Calculated properties

Pt6AuIn intermetallic (P4/mmm), neutral platinum-on-gold antisite defect, 32-atom cell, from the pure elements / r2SCAN / defect formation energy -0.27 eV
Ba3Sr3Ca8 intermetallic (P-1), neutral barium-on-calcium antisite defect (next to 4 Ba, 6 Ca and 2 Sr), 28-atom cell, from the pure elements / PBEsol / defect formation energy 0.06 eV
Sc3Pd12Sb (scandium palladium antimonide) (P4/mmm), neutral missing palladium atom (site 2 of 5), 32-atom cell, from the pure elements / r2SCAN / defect formation energy 0.87 eV
Hf3Cu4Si2 (hafnium copper silicide) (P-62m), neutral missing copper atom (9-fold site), 27-atom cell, from the pure elements / r2SCAN+SOC (remark: doubtful: it includes the strain energy of another functional's geometry) / defect formation energy 1.00 eV